GGA-PBEsol gives MoN2Nb (P-6m2, hexagonal) a D(E) averaged from about 0.4 eV below to about 0.4 eV above E_F of 0.413 states/eV per atom.

GGA-PBE gives a Cl_C× center in CClGa (P-3m1, trigonal) (24-site supercell) a D(E) averaged from about 0.4 eV below to about 0.4 eV above E_F of 0.106 states/eV per atom.

PBE+D3(BJ) gives a Se_S× center (site 2 of 3) in MoS3SeTi (P3m1, trigonal) (24-site supercell) (remark: doubtful) a D(E) averaged from about 0.4 eV below to about 0.4 eV above E_F of 0.324 states/eV per atom.

PBE+D3(BJ) predicts that an In_W center in NbS4W (P-3m1, trigonal) (16.7% In substitution) (remark: doubtful) has a D(E) averaged from about 0.4 eV below to about 0.4 eV above E_F of 0.451 states/eV per atom.